At the r2SCAN level, orthorhombic NbZr₂C₃ [Pnma] shows an E_form of -0.89 eV/atom.

According to r2SCAN+U, monoclinic NiCd₂TeO₆ [P2₁/c] has an E_form of -1.35 eV/atom.

At the r2SCAN+rVV10 level, orthorhombic ScSbTe₃ [Pnma] shows an E_form of -0.76 eV/atom.

At the r2SCAN level, rhombohedral IrNi₃Sc₂ [R3̄m] shows an E_form of -0.63 eV/atom.

At the r2SCAN+rVV10 level, monoclinic TlAsS₂ [P2₁/c] shows an E_form of -0.33 eV/atom.

At the r2SCAN+D4 level, monoclinic VSCl [C2/m] shows an E_form of -1.45 eV/atom.

According to r2SCAN, tetragonal Pt₂FeTi [I4/mmm] has an E_form of -0.78 eV/atom.

According to r2SCAN+rVV10, Zn2Ge2SbAs3 [C2] has an E_form of -0.15 eV/atom.